Computed values

At the HSE06+D3(BJ) level, C4H4N8 (#14) (P = 6 GPa) (remark: doubtful) shows a harmonic average of the effective mass of holes over crystal directions of 2.119 m_0.